DFT results

binary-encounter-Bethe (BEB) theory on Hartree-Fock orbitals with an ωB97M-V threshold predicts that gaseous CoOI2 (name: diiodooxocobalt) (remark: not checked against measurements; its ionization threshold is unsure; Hartree-Fock's electronic state may differ from DFT's; a ground state's spin is unsure) has a maximum of the total ionization cross section σ_ion(E) for electron collisions of 13.4 Å² and an electron energy at the ionization cross section maximum of 66 eV.

rev-vdW-DF2 predicts that Ru(C6H6)(chd) adsorbed on Ru/Si-terminated CsCl-type RuSi(110) (chd: 1,3-cyclohexadiene) has a change in zero-point energy upon adsorption of -0.02 eV, a net Bader charge of the adsorbate of 0.10 e, a ΔΦ upon adsorption (1 adsorbate per 1.7 nm²) of -0.92 eV and a highest harmonic vibrational frequency of the adsorbate of 3113 cm⁻¹.

ωB97M-V//r2SCAN+rVV10 predicts that the reaction Al(C2H5)* + F* + Zn(C2H5)2(g) → Al(C2H5)2* + ZnF(C2H5)(g) at a top Al atom (originally bonded to 3 O and 3 F) on α-Al2O3(0001) slab with a fluorinated surface holding 15.3 F per nm² (1.37 nm² surface cell) (remark: not checked against measurements) has a reaction energy of the ligand's uptake of 2.18 eV.

rev-vdW-DF2 on r2SCAN+rVV10 geometries predicts that the reaction Si-O + H2O → Si-OH + H-O of one molecule with one Si-O bond in low-density non-crystalline SiO2 (average of 3 typical bonds) (remark: barely checked against measurements; the glass is a bond-switching model; probably about 0.2 eV too low, to judge by coupled cluster on molecules) has a ΔE‡ (relative to the separated gas molecule and glass) of 1.29 eV and a reaction barrier measured from the molecule's most stable state beside the bond of 1.56 eV.

B2GP-PLYP-D3(BJ)//ωB97X-D3(BJ) predicts that the gas-phase ion-pair formation e⁻ + InH(NMe3) → In(NMe3)⁺ + H⁻ + e⁻ (remark: not checked against measurements) has a thermodynamic threshold (T = 0 K) of 6.65 eV.

HSE06 on r2SCAN geometries gives an O atom (bonded to 2 In and 1 Ga; 2.88 Å from the defect) at an O vacancy holding one H (charge -1; as H on metal; the missing O was bonded to 3 In and 1 Ga; nearest metals In at 1.6 Å, In at 1.8 Å, In at 2.2 Å, Zn at 3.5 Å and Ga at 3.6 Å) in InGaZnO4 (amorphous) (remark: such values missed their lab check; a learned potential made the glass; metals trap two of the electrons, and in HSE06 such forms are almost never as stable as charge +1) a nuclear quadrupole coupling constant C_Q of ¹⁷O of 4.34 MHz.

transition-state theory with Eckart tunneling on ωB97M-V//ωB97X-D3(BJ) predicts that the gas-phase silylation Ni(CH2CHCH2)Cp + SiH2Cl2 → Ni(SiHCl2)Cp + CH3CHCH2 (remark: not checked against measurements; part of the path wasn't followed, so the barrier may be higher) has a log₁₀[k_∞(100 °C)/(cm³ molec⁻¹ s⁻¹)] of -22.8, a log₁₀[k_∞(200 °C)/(cm³ molec⁻¹ s⁻¹)] of -21.1, a log₁₀[k_∞(300 °C)/(cm³ molec⁻¹ s⁻¹)] of -20.0 and a log₁₀[k_∞(400 °C)/(cm³ molec⁻¹ s⁻¹)] of -19.2.

unimolecular rate theory on PBE0-D3(BJ) predicts that gaseous Al(CH3CH(CH2)CH3)2Cl (10 Pa partial pressure, N2 buffer gas at 100 Pa) (remark: the same calculation in ωB97M-V missed its lab check on main-group rates) has a log₁₀ of the overall single-step unimolecular decomposition rate (s⁻¹) at 100 °C of -2.4, a log₁₀ of the overall single-step unimolecular decomposition rate (s⁻¹) at 200 °C of 0.9, a log₁₀ of the overall single-step unimolecular decomposition rate (s⁻¹) at 300 °C of 3.0, a log₁₀ of the overall single-step unimolecular decomposition rate (s⁻¹) at 400 °C of 4.5 and a temperature giving a total first-order rate constant of 0.01 s⁻¹ for one-step unimolecular decomposition of 110 °C.

DFT (PBEsol) predicts that Pt4 cluster adsorbed on monolayer WSe2 (lowest-energy structure found, unreacted with the surface) (remark: the same calculation in r2SCAN+rVV10 missed its lab check) has an energy gain per atom on clustering of isolated adatoms (positive if clustering is favourable) of 0.92 eV, an energy cost of splitting off one atom as an isolated adatom of 1.93 eV, an E/atom above the bulk metal of 2.31 eV and a fragmentation energy into adsorbed clusters of 2 and 2 atoms of 3.17 eV.

rev-vdW-DF2 gives the reaction CH3C(C)CH* → CH3CC* + CH* on Mo(110) (remark: not checked against measurements) a surface reaction energy ΔE, each adsorbate in its own cell of -0.83 eV.

scalar-relativistic r2SCAN predicts that an isolated neutral K–Au atom pair (different orbitals for different spins, lowest state found) has a net number of unpaired electrons at 0.3 Å of 2, a net number of unpaired electrons at 0.35 Å of 2, a net number of unpaired electrons at 0.4 Å of 2, a net number of unpaired electrons at 0.45 Å of 2, a net number of unpaired electrons at 0.5 Å of 2 and a net number of unpaired electrons at 0.6 Å of 2.

PBE0-D3(BJ) gives the gas-phase reaction Ge(NMe2)2 → Ge(NMe2) + NMe2 (remark: not checked against measurements) a BDE at 298 K of 272.2 kJ/mol and a ΔS(298 K, 1 bar) for the reaction of 187 J/(mol K).

DD-r2SCAN predicts that a Mo_Hf center in monoclinic HfO2 (P2_1/c) (total magnetization (μB): 1 for q = +1, 2 for q = 0) (remark: the host also self-traps holes; such values missed their lab check) has an emission linewidth at 0 K for hole capture by the 0 charge state of 0.53 eV.

RPBE ΔSCF on r2SCAN+rVV10 geometries gives an F atom (bonded to 3 Cu of the surface; one of 2 alike) of reacted F2 (split into 2 × F (on Cu)) on bare Cu(111) (coverage 1.14 per nm²) (remark: its lab check passed, but had no case like this; other products may be lower) an E_B(F 1s) (E_F = 0, calibrated to one experimental line) of 683.04 eV.

transition-state theory with Eckart tunneling on ωB97M-V//ωB97X-D3(BJ) gives the gas-phase ligand exchange WH2Cp2 + AlCl3 → WHCp2Cl + AlHCl2 (remark: not checked against measurements; the pair may be trapped as a complex) a log10 P_rxn (per collision, T = 100 °C, high-pressure limit) of -11.1, a log10 P_rxn (per collision, T = 200 °C, high-pressure limit) of -10.0, a log10 P_rxn (per collision, T = 300 °C, high-pressure limit) of -9.3 and a log10 P_rxn (per collision, T = 400 °C, high-pressure limit) of -8.8.

DD-RSH-CAM gives a B_F center in alpha-CaF2 (remark: this charge state isn't settled) a nearest-neighbour distance d_NN of B (neighbour: Ca), charge -4 of 2.42 angstrom and a displacement of B from the lattice site in charge state -4 of 0.94 angstrom.

transition-state theory on r2SCAN+rVV10 gives acetylacetone (enol) adsorbed on bare tungsten(110) (1.13 nm² supercell) an Arrhenius E_des for intact molecular desorption at 250 °C of 3.15 eV, a log10 of the desorption prefactor of the molecularly adsorbed species in s⁻¹ at 250 °C of 20.7, a lg(k_des/s⁻¹), molecular desorption, T = 150 °C of -16.9, a lg(k_des/s⁻¹), molecular desorption, T = 250 °C of -9.7, a lg(k_des/s⁻¹), molecular desorption, T = 350 °C of -4.8 and a lg(k_des/s⁻¹), molecular desorption, T = 450 °C of -1.3.

r2SCAN-D4/SMD//B3LYP-D4 predicts that the hydrolytic cleavage of the Si-O bond in aqueous Si(OSiH3)(CH3)2-OSiH3 (a cluster representing a low-k OSG dielectric) (neat H₂O, associative path, 3 added explicit H₂O) (remark: this method missed its lab check; in ωB97M-V/SMD it lies below a neighboring minimum, so is no barrier from that side) has a ΔG‡(TS2, H transfer) measured from the separated reactants at 25 °C of 105.0 kJ/mol and a free energy of TS3 with respect to the isolated reactants at 25 °C for Si–O bond cleavage with 2 hydrogen transfers of 111.7 kJ/mol.

r2SCAN+rVV10 gives the etch step (*Si)GeH3 → *SiH + GeH2(g) (GeH2 leaving; once the site has reacted with 2 H2) on Si0.5Ge0.5(100)-(2×1), with one H on each dimer atom (at the Ge that starts bonded to H at 1.53, H at 1.53, H at 1.54 and Si at 2.39 Å, whose 1.53 Å bond breaks, whose 2.39 Å bond breaks, 1.22 nm² cell) (remark: its k-points omit Γ, so the gap may be too wide; one random arrangement of the alloy) a theoretical initial thin-slab band gap including surface states of 1.79 eV.

r2SCAN meta-GGA predicts that a regular In-O bond near the interface of amorphous Al2O3 on amorphous InGaZn4O7 (2.0 Å into the amorphous InGaZn4O7 from interface 2, total charge 0, reaction: In-O + H2 → In-H + H-O) (remark: one path at one site in one model; not checked against measurements) has an initial-state energy, E_IS, with the lone neutral site and H2 in the gas phase as the energy zero of 0.52 eV, a saddle-point energy relative to the neutral site and H2 at infinite separation of 1.30 eV and a ΔE_FS vs. neutral site + H2(g) of 0.81 eV.

r2SCAN meta-GGA gives non-polar orthorhombic HfO2 (space group Pbcn) co-doped with 3.12 cat.% Lu and 3.12 cat.% Nb (fully relaxed Hf30LuNbO64 supercell, one special quasi-random structure) (remark: not checked against measurements) a minimum pseudocubic lattice parameter of 4.908 angstrom, a second-longest pseudocubic lattice parameter of 5.223 angstrom and a longest pseudocubic lattice parameter of 5.742 angstrom.

ωB97M-V/SMD//B3LYP-D4 gives Ge–H bond cleavage in Ge(OH)3-H by F⁻ in aqueous solution (plus 3 explicit H2O, etchant conc. 1 M, proceeding associatively) (remark: this method missed its lab check) an electronic energy ΔE of the prereaction complex referenced to the free reactants of -59.0 kJ/mol, an electronic energy ΔE of the first TS (formation of the germanium-fluorine bond) with the isolated reactants as zero of -41.1 kJ/mol, a first-intermediate (adduct) electronic energy relative to the free reactants of -49.8 kJ/mol, an electronic energy of the germanium–hydrogen bond cleavage transition state (TS2) referenced to the infinitely separated reactants of 87.7 kJ/mol, an electronic energy of the post-cleavage intermediate Int2 (new ligand on the central atom) relative to the separated-reactant asymptote of 77.9 kJ/mol and an E_rel of TS3 (2 H transfers, electronic energy, zero at isolated reactants) of 95.4 kJ/mol.

HSE06 on r2SCAN+rVV10 geometries gives rutile TiO2 with 1 Te for Ti in 16 formula units (stress-free, space group Fmm2) (remark: not checked against measurements; its symmetry isn't settled) a theoretical band-gap energy of 2.19 eV.

HSE06 on r2SCAN geometries predicts that a Zn atom (bonded to 4 O; 3.21 Å from the defect) at an O vacancy holding one H (charge +1; as H on metal; the missing O was bonded to 3 In and 1 Zn; nearest metals In at 1.9 Å, Zn at 2.0 Å, In at 2.5 Å, In at 3.1 Å and Zn at 3.5 Å) in amorphous oxide with a metal composition of In:Ga:Zn = 4:2:3 (remark: such values missed their lab check; a learned potential made the glass) has a ⁶⁷Zn NMR quadrupolar coupling parameter C_Q of 14.8 MHz.

r2SCAN with spin–orbit coupling gives CaAgBi (P63/mmc) (r2SCAN structure) (remark: without dispersion, so weakly bound layers or chains may lie too far apart; its Fermi surface is small, so slight doping could change this greatly) a ballistic conductance per unit area across the (0001) plane of 0.0259 ×10¹⁵ S/m², a ballistic conductance per unit area across the (10-10) plane of 0.0528 ×10¹⁵ S/m², a ballistic conductance per unit area across the (11-20) plane of 0.0539 ×10¹⁵ S/m² and a ballistic conductance per unit area across the (10-11) plane of 0.0484 ×10¹⁵ S/m².

DLPNO-CCSD(T)/CBS//B3LYP-D4 plus ωB97M-V/SMD solvation predicts that the aqueous transformation of the reactants H2O and Al(OH)2(OAlF(OH)(H2O))(H2O) into the products AlF(OH)2(H2O) and Al(OH)3(H2O) (in pure water, 1 M undissociated molecules, continuum solvation only) (remark: checked against only a few measurements) has a ΔG at 25 °C of 36.4 kJ/mol.

LAK on r2SCAN geometries gives an O atom (bonded to 3 In and 1 Zn at 2.07 to 2.34 Å) in amorphous oxide with a metal composition of In:Ga:Zn = 4:1:1 (quenched sample no. 4, free of defects) (remark: such values missed their lab check; a learned potential made the glass; the sign means little, as η is near 1) a nuclear quadrupole coupling constant C_Q of ¹⁷O of 3.45 MHz.

scalar-relativistic r2SCAN predicts that an isolated pair of neutral Fe and Cu atoms (lowest electronic state found) has an energy of the highest occupied orbital at an internuclear distance of 1.2 Å of -3.99 eV, an energy of the highest occupied orbital at an internuclear distance of 1.3 Å of -3.85 eV, an energy of the highest occupied orbital at an internuclear distance of 1.4 Å of -3.94 eV, an energy of the highest occupied orbital at an internuclear distance of 1.5 Å of -4.00 eV, an energy of the highest occupied orbital at an internuclear distance of 1.6 Å of -4.05 eV and an energy of the highest occupied orbital at an internuclear distance of 1.8 Å of -4.16 eV.

RPBE//rev-vdW-DF2 predicts that dissociation of adsorbed AlH(CH3)I into AlH(CH3)* and I* on Al-terminated Al3Ta(110) has a barrier height from the adsorbed reactant to the transition state of 0.36 eV and a saddle-point energy with respect to the gaseous reactant of -1.03 eV.

a collision-limit estimate on r2SCAN-D4//PBE0-D3(BJ) predicts that the gas-phase reaction NbO(OEt)3 → NbO(OEt)2 + OEt (remark: not checked against measurements) has a log10 of the upper-bound first-order rate constant (s⁻¹) in the high-pressure limit at 200 °C of -27.9, a log10 of the upper-bound first-order rate constant (s⁻¹) in the high-pressure limit at 300 °C of -19.6 and a log10 of the upper-bound first-order rate constant (s⁻¹) in the high-pressure limit at 400 °C of -13.7.

ωB97M-V//ωB97X-D3(BJ) predicts that the gas-phase dissociative electron attachment e⁻ + FeCpEt(CO) → FeCp(CO)⁻ + C2H5 (remark: not checked against measurements; a ground state's spin is unsure; spin-contaminated) has a thermodynamic threshold (T = 0 K) of 1.15 eV.

harmonic transition-state theory on r2SCAN+rVV10//rev-vdW-DF2 predicts that the dissociation of adsorbed MoF into adsorbed Mo and F on Si-terminated Mo5Si3(110) (remark: the same calculation in rev-vdW-DF2 missed its lab check on barriers) has a 200 °C forward rate constant, log10(k/s⁻¹) of -3.2, a 300 °C forward rate constant, log10(k/s⁻¹) of -0.4, a 400 °C forward rate constant, log10(k/s⁻¹) of 1.5 and a log10 k_b (s⁻¹ per site, unit coverages) at 300 °C of 7.2.